First-principles data

With DFT-r2SCAN, we obtain for a Si dangling bond (backed by three C) with Sb in place of the Si near the interface of nitrided SiO2 on the polar faces of 4H-SiC (4H-SiC (0001) Si-face/SiO2 after nitridation, interface 1, 0.7 Å into the 4H-SiC) (remark: one site in one model; not checked against measurements) a passivation reaction energy (negative if exothermic) exchanging atoms with rhombohedral Sb and Si (Fermi level at mid-gap of 4H-SiC) of 0.48 eV.